| crystal | symmetry | system | theory | remark | result |
|---|---|---|---|---|---|
| rutile-structured TiO2 with Ti-site co-substitution of 1 Mg and 1 W per 16-f.u. supercell | - | lowest arrangement found, stress-free, space group Fmm2 | DD-PBE0 on r2SCAN+rVV10 geometries | not checked against measurements | calculated E_gap 3.13 eV |
| diffusion of the Al vacancy along the coincidence interface of IrAl(110) with O-terminated α-quartz SiO2(0001) | - | matched at 10:6 surface cells, rotated by 0°, SiO2 strained by 1.4% and -0.6% | RPBE | the same calculation in r2SCAN missed its lab check; an idealized interface | segregation energy of the defect from the IrAl lattice interior (negative = trapped at the boundary) 1.43 eV |
| TaN | Fm-3m | free-standing 1.87 nm thick (110) film, 12 atomic layers, 300 K, current along [1-10] | RPBE on rescaled r2SCAN geometries | not checked against measurements | ballistic conductance per unit width 12.5 G₀/nm; Sharvin conductance per unit cross section G_Sh/A 0.513 ×10¹⁵ S/m²; (G_bal/A)/(G_bal/A)_bulk 0.318; σ/σ_bulk in the constant relaxation time approximation with τ = τ_bulk 0.164; ratio of majority-spin to total ballistic conductance 53 % |
| amorphous Ga-Zn oxide (Ga:Zn = 2:1) | - | Ga atom (bonded to 5 O; to 4 O without the defect; 3.94 Å from the defect) at interstitial H (charge +1; as a hydroxyl; nearest metals Ga at 2.4 Å, Zn at 2.4 Å, Ga at 2.6 Å, Ga at 3.1 Å and Ga at 3.3 Å) | LAK on r2SCAN geometries | such values missed their lab check; a learned potential made the glass | NQCC C_Q for Ga-71 -18.5 MHz |